| Compound | Case | Method | Remark | ε(+1/-1) − E_VBM, Si₀.₇₅Ge₀.₂₅ [eV] | CTL (+1/-1) depth below the Si₀.₇₅Ge₀.₂₅ CBM [eV] | Thermodynamic charge-state transition energy (+1/-1) measured from the valence band top of amorphous SiO₂ [eV] | E_C − E_t (+1/-1, a-SiO₂) [eV] |
|---|---|---|---|---|---|---|---|
| interstitial H near the interface of SiO₂ on Si₀.₇₅Ge₀.₂₅(001) strained to Si | site in a-SiO₂ at 2.0 Å from interface no. 2, bound to 1 O in the +1 state and to 1 H in the -1 state | HSE06 | one site in one model; the defect moves or rebonds away from this site; its depth differs with its charge; this method missed its lab check | 0.61 | 0.30 | 4.88 | 2.59 |